{"formula": "tetragonal ordered Ge₀.₇₅Sn₀.₂₅", "sg": "P4̄m2", "case": "+1% biaxial strain in the (100) plane", "xc": "DFT (PBE)", "c lattice constant [Å]": 6.063, "volumetric mass density [g cm⁻³]": 5.126, "average nearest-neighbor distance [Å]": 2.575, "distance from germanium to the closest atom in its first coordination shell [Å]": 2.541, "d_max from Ge to its first coordination shell [Å]": 2.673, "lattice strain perpendicular to the (100) planes [%]": -0.544}
{"formula": "tetragonal LaO₂SV", "sg": "P4/mmm", "xc": "LAK", "remark": "not the ground state", "magnetic moment per atom [μB/atom]": 0.39}
{"formula": "cubic AsMnPd₂", "sg": "Fm3̄m", "xc": "PBE+D2", "near-Fermi-level density of states (DOS, window half-width ≈ 0.2 eV) [states/eV per atom]": 0.371, "average band velocity magnitude at EF [10⁵ m/s]": 5.663, "spin polarization near the Fermi level [%]": 10.12, "highest spin moment of any atom [μ_B]": 3.886}
{"formula": "Li2InSb", "sg": "P4/mmm", "case": "+2.4% biaxial strain in the (001) plane", "xc": "DFT (PBEsol)", "remark": "doubtful: the k-mesh, or the interpolation on it, may be too coarse", "c lattice constant [Å]": 6.883, "volumetric mass density [g cm⁻³]": 5.094, "average nearest-neighbor distance [Å]": 2.975, "distance from antimony to the closest atom in its first coordination shell [Å]": 2.968, "d_max from Sb to its first coordination shell [Å]": 2.968, "lattice strain perpendicular to the (001) planes [%]": -1.638}